Simulation summary

1. Cd<sub>2</sub>Pt<sub>3</sub>Si [R-3m, rhombohedral]: SevenNet-0 (machine-learned potential) volume 17.0 Å³/atom
2. Sr<sub>2</sub>La<sub>4</sub>Sn<sub>3</sub>O<sub>2</sub> [I4/mmm, tetragonal]: MACE-MPA-0 (machine-learned potential) volume 29.9 Å³/atom
3. SrZnGa<sub>2</sub> [Cmcm, orthorhombic]: PBEsol volume 20.6 Å³/atom
4. NaSe [P6<sub>3</sub>/mmc, hexagonal]: PBEsol volume 24.8 Å³/atom
5. Ti<sub>4</sub>WN<sub>5</sub> [Fmmm, orthorhombic]: r2SCAN volume 9.7 Å³/atom
6. W2Si [Fddd]: PBEsol volume 14.3 Å³/atom
7. BiSeBr [P3m1, trigonal]: HSE06+D3 volume 32.3 Å³/atom
8. Nb<sub>4</sub>Ru<sub>8</sub>LiIn<sub>3</sub> [Pm-3m, cubic]: r2SCAN volume 15.6 Å³/atom